When a (10-10) slab of NiHf2AsP (space group P63/mmc, hexagonal) (6.5 Å thick film) is calculated with HSE06, the calculated energy gap is 0.0 eV.
We ran HSE06 on a (001) film of CaPd2Sn (about 11 Å thick (on the ordered crystal's own axes), with Sr for the outermost Ca) and found that its calculated energy gap is 0.0 eV.
When AlCo2Si (space group P21, monoclinic) is calculated with LDA, the calculated energy gap is 0.0 eV.
We ran HISS on Sc2TeSe (space group P-6m2) and found that its calculated energy gap is 0.0 eV.